Calculations on LiSeS7 in Cm with r²SCAN+D3(BJ) yield a calculated VBM–CBM gap of 0.00 eV. Calculations on YScO$_2$ in R$\bar{3}$m (P = 12 GPa) with HSE yield a calculated VBM–CBM gap of 0.00 eV. With HSE, we obtain for strontium orthogermanate in P2$_1$/m (P = 4 GPa) a calculated VBM–CBM gap of 5.66 eV. Calculations on Ga4PAs2Sb in P-4m2 with HISS yield a calculated VBM–CBM gap of 1.55 eV. With r²SCAN0, we obtain for ordered Sc$_{0.625}$Ga$_{0.375}$N in Pmmm a calculated VBM–CBM gap of 2.78 eV. Calculations on Au$_3$Zn in Cmmm with r²SCAN yield a calculated VBM–CBM gap of 0.00 eV. Experiment gives unstrained MgO (magnesia, Fm-3m) a band gap of 7.8 eV. With PBE0, we obtain for MgO in Fm-3m (-0.8% uniaxial strain along [110]) a calculated VBM–CBM gap of 7.28 eV. When unstrained HfO2 (monoclinic, P21/c) is measured, the band gap is 5.7 eV. With evGW@r²SCAN, we obtain for baddeleyite-type hafnia (+2.25% shear, axes [001] and [010]) a calculated VBM–CBM gap of 6.44 eV. Calculations on B4P2AsSb in P3m1 with LMBJ yield a calculated VBM–CBM gap of 0.59 eV. With MVS, we obtain for ordered In$_{0.5}$Ga$_{0.5}$Te in P4/mmm (P = 1.5 GPa) a calculated VBM–CBM gap of 0.00 eV. Calculations on Al$_2$Se$_5$ in C2/m (under uniaxial strain of -1% in the [010] direction) with rVV10 yield a calculated VBM–CBM gap of 1.15 eV. Calculations on Cd$_3$Se$_2$Te in C2 (lattice fixed to that of Hg$_3$Se$_2$Te) with LDA yield a calculated VBM–CBM gap of 0.00 eV.